First-principles data

formula & symmetry & case & theory & remark & result \\
\hline
SiC & F-43m & Al on C's site at the extrinsic stacking fault on (111), charge -1 & r2SCAN & not checked against measurements & dopant segregation energy at the site closest to the fault plane, taken from the side of the polar fault with the lower dopant energy, negative values meaning segregation is favored 0.159 eV; minimum segregation energy over sites near the planar fault, for the side of the polar fault on which the defect has the lower energy, negative if bound to the fault -0.006 eV \\
Ru & Fm$\bar{3}$m, no. 225 & Cu replacing Ru at the coherent twin interface with (111) twin plane & RPBE on r2SCAN geometries & not checked against measurements; the reference site may not be converged & segregation energy at the site closest to the fault plane (negative = bound) 0.116 eV; segregation energy at the lowest-energy site near the fault (negative = bound) -0.077 eV \\